At the r²SCAN level, orthorhombic TaWIrPt5 [Amm2] shows a density of 20.79 g/cm³, a mean distance to the nearest neighbour of 2.730 Å, a lattice constant a of 4.581 Å, a lattice constant b of 5.530 Å, a lattice constant c of 9.665 Å and a mean distance from the Pt site to its 12 nearest neighbours of 2.791 Å. At the optB86b-vdW level, orthorhombic C6H6O7 [P212121] (at p = 2 GPa) shows a calculated smallest direct gap of 4.335 eV. According to GW (G0W0@PBEsol), orthorhombic Sc2VAsO8 [Amm2] (biaxial ε_∥ = +2.25%, (001) plane) has an onset of strong absorption (10 per μm) of 6.054 eV, a reflectance at 589 nm of 9.497 %, a refractive index at 589 nm of 1.891, an extinction coefficient at 589 nm of 0.000, a refractive index at 193 nm of 2.632 and an extinction coefficient at 193 nm of 0.580. At the PBEsol level, tetragonal LiBSe2 [I-42d] shows a static permittivity of 8. According to PBEsol, hexagonal ScTiNi4Al2 [P-6m2] has a volume of 14 Å³/atom. At the PBEsol level, tetragonal Co2Pt2PdNi [P4mm] (biaxial ε_∥ = -1.5%, (001) plane) shows a strain normal to the (001) plane of 1.703 %. According to r²SCAN, CuGaSiSe4 [Aem2] (remark: doubtful) has a mean electron mass of 0.21 m_e. According to SCAN, cubic In2WBr6 [Fm-3m] has a density of states within about 0.2 eV of the Fermi level of 1.101 states/eV per atom. At the HSE06 level, cubic magnesium monoxide (MgO) [Pm-3m] (at p = 12 GPa) shows a mean electron mass of 0.32 m_e. At the r2SCAN+D3(BJ) level, Ga2PSb [P3m1] (P3m1 order with 38% unlike pairs) (remark: doubtful: it includes the strain energy of another functional's geometry) shows an energy of formation of -0.3 eV/atom. At the LDA level, Sc2SiO5 [Pnma] shows a calculated smallest direct gap of 4.172 eV. According to SG4, AgCuAuSn [Pmmm] has an energy of formation of 0.0 eV/atom.